First-principles data

r2SCAN shifted to the HSE06 gap gives KCa2AtO6 (#146) a RI at 589 nm (polarization ⊥ c) of 1.91 and a refractive index for 589 nm light polarised parallel to the c-axis of 1.89.
hybrid DFT (HSE06) predicts that C13H22SSi2 (P-1) has a calculated Eg (direct) of 2.95 eV and a calculated electronic band gap Eg with SOC included of 2.90 eV.
hybrid DFT (HSE06) predicts that BiNiO(AsO4) (#2) has a calculated Eg (direct) of 4.40 eV and a calculated electronic band gap Eg with SOC included of 4.18 eV.
DFT (r2SCAN) gives Mg2Pd3P (#166) a σ_abs/V for a small spherical nanoparticle in water at λ = 400–700 nm of 20 μm²/μm³ and a σ_abs/V for a small spherical nanoparticle in water at λ = 700–1350 nm of 5.3 μm²/μm³.
DFT (r2SCAN) gives LaCuSi2 (Cmcm) a formation enthalpy of -0.7 eV per atom.
r2SCAN shifted to the HSE06 gap gives LiLaP4O12 (#15) a n(589 nm) nearly ⊥ bc of 1.58, a refractive index nb at 589 nm of 1.58 and a n (λ = 589 nm, E at 5° to c) of 1.61.
DFT (r2SCAN) predicts that LaRu2B6 (#71) has a mean atomic volume of 10 A^3/atom.
r2SCAN+rVV10 gives Rb2PtTe2 (#71) an E(VB) − E(VB−1) of 0.15 eV.
DFT (r2SCAN) gives La2Au4ZnBi (#164) a principal EFG component Vzz at the La site of -0.28 ×10²¹ V/m², an asymmetry parameter η of the La EFG tensor of 0.00, a magnitude of the La quadrupole coupling constant of 1.38 MHz, a highest ν_NQR(La) of 0.296 MHz, a principal EFG component Vzz at the Zn site of 9.57 ×10²¹ V/m² and an asymmetry parameter η of the Zn EFG tensor of 0.00.
DFT (r2SCAN) gives PrIr2Ge2 (#129) a plasma energy ħω_p of 3.95 eV, an RMS Fermi velocity of 4.66 ×10⁵ m/s, a product of electrical resistivity ρ and carrier mean free path λ of 16.0 ×10⁻¹⁶ Ω m², a lowest Drude plasma frequency of 2.11 eV, a largest principal value of ωp of 4.60 eV and a ρ0λ along the best axis of 12.2 ×10⁻¹⁶ Ω m².
DFT (r2SCAN) gives InGa3Bi (#12) a ρ of 7.45 g/cm3.
hybrid DFT (HSE06) predicts that MgTa6C3S6 (C2/m) has a calculated energy gap of 0.0 eV.
r2SCAN+rVV10 shifted to the HSE06 gap gives Mg2SCl2 (#164) an E_onset (direct absorption, α = 1/μm) of 5.52 eV, a calculated E_onset − Eg of 0.39 eV, an E_onset (direct absorption, α = 10/μm) of 5.98 eV, a direct absorption coefficient at 589 nm of 0.00 per μm and a limiting efficiency of a 0.5-micrometre-thick solar cell based on the direct absorption spectrum of 0.0 %.
DFT (r2SCAN) predicts that Ca2Pd4Sn3Bi (#115) has a σ_abs/V for a small spherical nanoparticle in water at λ = 400–700 nm of 33 μm²/μm³ and a σ_abs/V for a small spherical nanoparticle in water at λ = 700–1350 nm of 3.9 μm²/μm³.
DFT (r2SCAN) gives LaTiIr2Al (I-4m2) a first-neighbor distance r(Ir–Al) of 2.55 angstrom, a first-neighbor distance r(Ti–Ir) of 2.55 angstrom and a first-neighbor distance r(La–Ir) of 3.20 angstrom.
r2SCAN+U gives Sr3LaFe4O12 (#229) a logarithmic volume derivative of the magnetic moment of 0.14 and an inverse volume compressibility of 172 GPa.
r2SCAN+rVV10 predicts that AgBi2SnSe4 (#10) has a density of states at the Fermi energy of 0.31 per eV per atom.
r2SCAN+rVV10 predicts that C7H5AgN2 (#14) has a Pugh's ratio B/G of 2.54, a longitudinal speed of sound of 3.65 km s⁻¹, a vt of 1.85 km s⁻¹, a mean sound velocity vm of 2.08 km s⁻¹, a θD of 288 K and a lower limit of lattice thermal conductivity of 0.89 W/mK.
DFT (r2SCAN) gives CaIn12Sn6 (#148) an avg. Bader vol. (Ca) of 14.5 Å3, an avg. Bader vol. (In) of 27.7 Å3 and an avg. Bader vol. (Sn) of 31.3 Å3.
DFT (r2SCAN) gives Ti4In (Immm) a mean atomic volume of 18 A^3/atom.
r2SCAN+rVV10 gives C3H8ClNO2 (#19) a calculated energy gap of 5.3 eV.
hybrid DFT (HSE06) gives Sr5Sb4 (#64) a calculated Eg (direct) of 0.98 eV, a calculated electronic band gap Eg with SOC included of 0.55 eV and a calculated Eg^dir (with SOC) of 0.89 eV.
r2SCAN+U predicts that Mo4O11 (#9) has a hole effective mass along the a axis of 0.98 m_0 and a b-axis hole effective mass of 1.2 m_0.
DFT (r2SCAN) gives Mg4Sn3 (Immm) a plasma energy ħω_p of 7.57 eV, an RMS Fermi velocity of 11.9 ×10⁵ m/s, a product of electrical resistivity ρ and carrier mean free path λ of 10.8 ×10⁻¹⁶ Ω m², a lowest Drude plasma frequency of 6.61 eV, a largest principal value of ωp of 8.98 eV and a ρ0λ along the best axis of 8.39 ×10⁻¹⁶ Ω m².